DFT results

Crystal	Symmetry	Case	Functional	Remark	Result
CaAgCu<sub>4</sub>	No. 216	-	LDA	-	electronic density of states near the Fermi level (within about 0.4 eV) 0.409 states/eV per atom
Sr<sub>3</sub>ScRhO<sub>6</sub>	No. 167	Na<sub>Sr</sub>, 1 of 12 replaced	PBEsol	-	energy of substitution 3.31 eV
Rb<sub>2</sub>LiLuCl<sub>6</sub>	No. 225	V<sub>Li</sub>[0], simulation box of 40 atoms	r²SCAN	doubtful	net magnetic moment of the simulation cell (spin only) 0.985 μ_B
V<sub>6</sub>MnCo	No. 123	Mn<sub>Co</sub>[0], 32-atom cell, chemical potentials of the pure elements	r²SCAN	-	formation energy E<sub>f</sub> 0.01 eV
Cu<sub>2</sub>AgAsS<sub>4</sub>	No. 5	-	PET-MAD-S 1.6 (machine-learned potential)	-	ΔE<sub>mix</sub> vs. I-42m Cu<sub>3</sub>AsS<sub>4</sub> and I-42m Ag<sub>3</sub>AsS<sub>4</sub> 27.87 meV per atom
half-Heusler TiPtGe	F-43m	Se substituting for Ti, 1 in 8	HSE06	-	calculated maximum gap around the Fermi energy 1.376 eV; calculated HOMO-LUMO energy gap ΔE<sub>HL</sub> 1.376 eV
Mg<sub>3</sub>Cd<sub>3</sub>S<sub>5</sub>Se	No. 6	V<sub>Cd</sub>[0] (next to 3 S and 1 Se), simulation box of 24 atoms	PBEsol	doubtful: the moment doesn't fit the electron count, so bands are partly filled on this k-mesh	net magnetic moment of the simulation cell (spin only) 0.784 μ_B; maximum atom-resolved spin moment 0.200 μ_B
La<sub>2</sub>Ir<sub>4</sub>CoAs<sub>3</sub>	No. 115	-	PBEsol	-	electronic density of states near the Fermi level (within about 0.4 eV) 0.605 states/eV per atom; spin polarization near the Fermi level -21.06 %; maximum atom-resolved spin moment 1.560 μ_B
ZrCoGe(0 0 1) slab	No. 62	thickness t = 7.1 Å	SOGGA	doubtful: it includes the strain energy of another functional's geometry	surface energy per unit area 2.74 J/m2
VW<sub>3</sub>(1 1 0) slab	No. 225	thickness t = 8.8 Å	r²SCAN	doubtful	electronic density of states near the Fermi level (within about 0.2 eV) 0.650 states/eV per atom
Y<sub>5</sub>AsSb<sub>4</sub>(1 1 0) slab	No. 139	thickness t = 12.1 Å	r²SCAN	-	average distance from each atom to its closest neighbor 2.984 Å; slab thickness d between the centres of the outermost atoms 9.553 Å; min. internuclear distance 2.830 Å
Sc<sub>2</sub>CrF<sub>8</sub>(1 1 0) slab	No. 12	thickness t = 10.2 Å	PBEsol+U	-	maximum atom-resolved spin moment 3.726 μ_B
VMoC	P3m1	neutral V vacancy, 27-atom cell, from the pure elements	LDA	doubtful: it includes the strain energy of another functional's geometry	formation energy E<sub>f</sub> 4.67 eV
Zr<sub>6</sub>RhSn	No. 200	V<sub>Rh</sub>[0], 32-atom cell, chemical potentials of the pure elements	HSE06	doubtful: it includes the strain energy of another functional's geometry	formation energy E<sub>f</sub> 4.08 eV
Ga<sub>8</sub>Te<sub>3</sub>Se<sub>5</sub>	No. 156	-	rev-vdW-DF2	-	formation energy per atom -0.45 eV/atom
Cd<sub>4</sub>HgSSe<sub>4</sub>	No. 44	V<sub>Se</sub>[0] (site 3 of 4), simulation box of 30 atoms	HISS	-	calculated maximum gap around the Fermi energy 1.808 eV; calculated HOMO-LUMO energy gap ΔE<sub>HL</sub> 1.808 eV
Hg2SeTe	I-42d	Sb substituting for Te, 1 in 8	HSE06	doubtful: it includes the strain energy of another functional's geometry	energy of substitution 1.35 eV
CdZn<sub>4</sub>SeTe<sub>4</sub>(1 0 0) slab	No. 44	thickness t = 4.3 Å	r²SCAN+D3(BJ)	-	ionization potential 5.66 eV
Nb3N	Pnma	(100) surface, 11.0 Å film	r²SCAN	-	average distance from each atom to its closest neighbor 2.137 Å; slab thickness d between the centres of the outermost atoms 9.640 Å; min. internuclear distance 2.100 Å
Zr<sub>2</sub>TiRh<sub>3</sub>(0 0 1) slab	No. 71	thickness t = 21.9 Å	HSE06	-	calculated energy gap 0.00 eV
La<sub>3</sub>P<sub>2</sub>(11-20) slab	No. 166	thickness t = 4.1 Å	WC	-	electronic density of states near the Fermi level (within about 0.2 eV) 1.374 states/eV per atom
Ni<sub>2</sub>HfGe<sub>2</sub>(1 0 0) slab	No. 139	thickness t = 3.8 Å	r²SCAN+rVV10	-	surface energy per unit area 1.93 J/m2
MgAl<sub>2</sub>GeO<sub>6</sub>(1 1 0) slab	No. 15	thickness t = 12.5 Å	HISS	-	CBM depth below vacuum 3.65 eV
Na<sub>3</sub>Ba<sub>3</sub>As<sub>2</sub>Bi(10-10) slab	No. 189	thickness t = 14.2 Å	PBEsol	-	CBM depth below vacuum 1.85 eV
MnFeB2	Amm2	-	LDA	doubtful: it includes the strain energy of another functional's geometry	formation energy per atom -0.47 eV/atom
TlZnCl<sub>3</sub>	No. 12	-	HSE06	doubtful	hole conductivity effective mass (directional harmonic mean) 1.683 m₀
MgZn<sub>5</sub>O<sub>6</sub>	No. 6	Ga<sub>Zn</sub> (site 3 of 5), 1 of 10 replaced	HSE06	-	calculated maximum gap around the Fermi energy 2.297 eV; calculated HOMO-LUMO energy gap ΔE<sub>HL</sub> 0.000 eV
Cd<sub>3</sub>HgZnS<sub>5</sub>(11-20) slab	No. 160	thickness t = 6.1 Å	r²SCAN+D3(BJ)-ATM	-	surface energy per unit area 0.53 J/m2
KAu<sub>2</sub>AsO<sub>4</sub>	No. 121	-	SevenNet-0 (machine-learned potential)	-	formation energy per atom -0.79 eV/atom
Ca<sub>2</sub>Pd<sub>6</sub>Si(0001) slab	No. 166	thickness t = 15.1 Å	mBEEF	doubtful: it includes the strain energy of another functional's geometry	surface energy per unit area 1.14 J/m2
Sc<sub>3</sub>FeSi<sub>3</sub>	No. 12	Hf<sub>Sc</sub> (10-fold site), 1 of 18 replaced	PBEsol	-	electronic density of states near the Fermi level (within about 0.4 eV) 0.638 states/eV per atom
CsRbK<sub>2</sub>Pt<sub>2</sub>Te<sub>4</sub>	No. 5	-	LDA	doubtful	electron effective mass 0.42 m₀